Simulation summary

transition-state theory on r2SCAN+rVV10 (no better than guessing on published processes) gives the initial uptake of MoCl5 after the inhibitor dichlorodimethylsilane (100 Pa; a full layer wherever it stays) on adsorbate-free W(110) against non-crystalline Si3N4 with 4.3 NH2 and 4.3 NH per square nanometre (P_prec = 10 Pa) (remark: this method missed its lab check on sticking probabilities; first steps on ideal surfaces, not a film's selectivity; one patch of a glass that a learned potential made; the slab has a lower form; this approach missed its lab check on selectivity; uptake on Si3N4 is rough; uptake on W(110) may be too high) a log10 of the uptake rate on W(110) over that on Si3N4 (250 °C) of 8.6, a log10 of the uptake rate on W(110) over that on Si3N4 (400 °C) of 8.0 and a log10 of the uptake rate on W(110) over that on Si3N4 (550 °C) of 7.6.